Simulation summary

[RPBE on rescaled PBEsol geometries] cubic Cu (Fm-3m), B atom adsorption on the (100) surface, on unreconstructed stepped (9 -1 1) with 11.4 Å terraces and step edges parallel to [011], one B every 7.6 Å along the step direction (remark: the same calculation in r2SCAN+rVV10 missed its lab check; the binding is too near zero to tell its sign): step-edge binding energy Eb (most favourable terrace site to most favourable step site, positive for attraction to the step) = -0.02 eV, change in step energy per unit length on moving B from the terrace to the step = 3 meV/Å, log10 enrichment factor of the preferred step site over the preferred terrace site from dilute-limit Boltzmann statistics at 25 °C = -0.4, log10 enrichment factor of the preferred step site over the preferred terrace site from dilute-limit Boltzmann statistics at 200 °C = -0.3, log10 enrichment factor of the preferred step site over the preferred terrace site from dilute-limit Boltzmann statistics at 400 °C = -0.2